| Crystal | Space group | System | Theory | Remark | γ_surf [J/m2] | experimental value |
|---|---|---|---|---|---|---|
| orthorhombic ordered NbAs0.5P0.5(010) surface | Imm2 | thickness t = 6.8 Å | WC | doubtful: it includes the strain energy of another functional's geometry | 2.6 | - |
| tetragonal LiInO(110) surface | P4/mmm | thickness t = 10.7 Å | PW91 | doubtful: it includes the strain energy of another functional's geometry | 0.4 | - |
| fluorite-type cobalt disilicide(111) surface | Fm-3m | thickness t = 15.5 Å | SevenNet-l3i5 (machine-learned potential) | - | 1.3 | - |
| corundum-type gallium oxide(0001) surface | - | thickness t = 4.5 Å | rev-vdW-DF2 | doubtful: it includes the strain energy of another functional's geometry | 1.3 | - |
| NbMo | Cmmm | (100) surface, 9.7 Å film | optB88-vdW | doubtful: it includes the strain energy of another functional's geometry | 3.2 | - |
| tetragonal hafnium oxide (HfO2) | P42/nmc | (100) face, thickness t = 3.6 Å | DFT-PBE | - | 1.0 | - |
| orthorhombic CrTi2Zr2N5(010) surface | Immm | thickness t = 8.7 Å | DFT (r2SCAN) | doubtful: it includes the strain energy of another functional's geometry | 1.3 | - |
| orthorhombic Zn2MgO3(001) surface | Immm | thickness t = 9.0 Å | DFT-PBEsol | - | 1.7 | - |
| AlSb | F-43m | (110) surface, 13.1 Å film | SCAN | doubtful: it includes the strain energy of another functional's geometry | 0.7 | - |
| tetragonal IrLaP(110) surface | I41md | thickness t = 5.8 Å | DFT (r2SCAN) | doubtful: it includes the strain energy of another functional's geometry | 1.1 | - |
| Si2CGe | Pmn21 | (100) surface, 8.5 Å film | DFT-PBEsol | - | 1.2 | - |
| Ti | P6/mmm | (10-10) surface, 12.9 Å film | DFT (r2SCAN) | - | 2.3 | Ti (phase not stated): mean surface energy = 1.7 J/m² (high temperature, printed temperature unit doubtful) |
| orthorhombic Ni2CoSi6(001) surface | Immm | thickness t = 22.7 Å | DFT-PBE | doubtful: it includes the strain energy of another functional's geometry | 1.3 | - |
| cassiterite (tin dioxide) | - | (100) face, thickness t = 11.9 Å | rigid-ion Morse (force field) | - | 2.2 | - |
| tetragonal SiHfO4(100) surface | P4/nbm | thickness t = 10.1 Å | DFT-PBEsol | - | 1.0 | - |
| orthorhombic ordered Hf0.5Ti0.5Si2(010) surface | Amm2 | thickness t = 5.4 Å | optB88-vdW | doubtful: it includes the strain energy of another functional's geometry | 2.2 | - |
| rock-salt cesium chloride(110) surface | Fm-3m | thickness t = 9.8 Å | DFT-PBEsol | - | 0.2 | - |
| tetragonal ordered Zr0.5Ti0.5O2(100) surface | I-4m2 | thickness t = 5.9 Å | DFT-PBE | - | 0.7 | - |
| Li3SbO4 | I4/mmm | (100) surface, 6.2 Å film | DFT (r2SCAN) | - | 0.8 | - |
| trigonal AlGaInAs3(11-20) surface | P3m1 | thickness t = 8.1 Å | DFT-PBEsol | doubtful: it includes the strain energy of another functional's geometry | 0.6 | - |
| orthorhombic SnTi3(001) surface | - | thickness t = 9.4 Å | PET-MAD-S 1.6 (machine-learned potential) | - | 1.7 | - |
| rock-salt lutetium bismuthide(001) surface | Fm-3m | thickness t = 12.3 Å | MACE-MPA-0 (machine-learned potential) | - | 0.4 | - |
| trigonal Ga3As2Sb(11-20) surface | P3m1 | thickness t = 8.2 Å | MACE-MPA-0 (machine-learned potential) | - | 0.5 | - |
| 2H-gold(0001) surface | - | thickness t = 17.1 Å | DFT (r2SCAN) | doubtful: it includes the strain energy of another functional's geometry | 0.8 | Au (Fm-3m): mean surface energy = 1.41 J/m² (at melting point, in vacuum, zero creep) |